First-principles data

formula & space group & system & method & remark & quadrupole coupling eQVzz/h of ⁹¹Zr [MHz] & net spin on the atom (in its Voronoi cell) [electrons] \\
\hline
monoclinic ZrO2 & P21/c & Li on Zr's site, charge -2, spin 1/2, about C1 symmetry, nucleus: Zr with 7 O at 2.05 to 2.25 Å, 2.23 Å from the atom with the most spin & PBEsol on HSE06 geometries & this charge is never the stable one & -24.3 & -0.013 \\
ordered Hf0.5Zr0.5O2 & Pc, no. 7 & complex of Y substituting for Hf and La substituting for Hf, polar orthorhombic phase, Hf and Zr in alternate (001) planes, charge -1, spin 1/2, about C1 symmetry, nucleus: Zr with 7 O at 2.03 to 2.28 Å, 2.07 Å from the atom with the most spin & r2SCAN on HSE06 geometries & this charge is never the stable one & -16.5 & -0.013 \\